First-principles data

the reaction Ru(Me-amd)2(CO)2* + H* → Ru(Me-amd)(CO)2* + HMe-amd* on Ru(0001), HMe-amd: N,N'-dimethylacetamidine, Me-amd: N,N'-dimethylacetamidinate; optB88-vdW//rev-vdW-DF2 (remark: the same calculation in rev-vdW-DF2 missed its lab check; the saddle is only one stage's, and another may be higher; the barrier may be far too high, as the path may not begin at the reactant's lowest pose; DFT didn't follow the whole path); transition-state energy relative to the separately adsorbed reactants 1.92 eV
the reaction Rh(CH2CHCH2)(CO)2* + H* → Rh(CO)2* + CH3CHCH2* on Rh(111) precovered with 9.9 H per nm², 1.01 nm² cell; optB88-vdW//rev-vdW-DF2 (remark: the same calculation in rev-vdW-DF2 missed its lab check on clean surfaces' barriers; the saddle has no imaginary mode on a rigid slab; the barrier may be too low, as DFT didn't follow the whole path; DFT didn't follow the whole path; the saddle is mainly another motion than the bond's breaking); transition-state energy relative to the separately adsorbed reactants 1.41 eV
reaction MoCpN* + H* → MoN* + CpH* on Mo/N-terminated β-Mo2N(001); RPBE//rev-vdW-DF2 (remark: only an estimate, as no saddle converged); transition-state energy relative to the separately adsorbed reactants 3.01 eV
reaction Zr(CH3)2* + H* → Zr(CH3)* + CH4* on Al-terminated D023-ZrAl3(110); RPBE//rev-vdW-DF2 (remark: the saddle is only one stage's, and another may be higher; DFT didn't follow the whole path); transition-state energy relative to the separately adsorbed reactants 0.81 eV
step Ir(CH2CHCH2)(CO)3* + O* → Ir(CO)3* + CH2CH(CH2)O* on Ir(211) with a preadsorbed O coverage of 7.7 nm⁻², 1.82 nm² cell; optB88-vdW//rev-vdW-DF2 (remark: the same calculation in rev-vdW-DF2 missed its lab check on clean surfaces' barriers; an adsorbed state may be short-lived; it may split as it lands; an earlier saddle may be higher); transition-state energy relative to the separately adsorbed reactants 1.13 eV
Al(C2H5)3Cl_ads + Cu_ads → Al(C2H5)2Cl_ads + Cu(C2H5)_ads on the θ-CuAl2(101) surface terminated by both Al and Cu; rev-vdW-DF2 (remark: this method missed its lab check; only an estimate, as no saddle converged); transition-state energy relative to the separately adsorbed reactants 0.21 eV
reaction of adsorbed AlI2 with adsorbed CuCl to form adsorbed AlClI2 and an adsorbed copper atom on Al/Cu-terminated η2-CuAl(001), with cell axes ordered b < c < a; r2SCAN+rVV10//rev-vdW-DF2 (remark: the same calculation in rev-vdW-DF2 missed its lab check); transition-state energy relative to the separately adsorbed reactants 0.30 eV
conversion of adsorbed MoI4 and adsorbed SiCl3 into adsorbed MoI3 and adsorbed SiCl3I on Si-terminated Mo5Si3(110); optB88-vdW//rev-vdW-DF2 (remark: the same calculation in rev-vdW-DF2 missed its lab check; only an estimate, as no saddle converged); transition-state energy relative to the separately adsorbed reactants 2.55 eV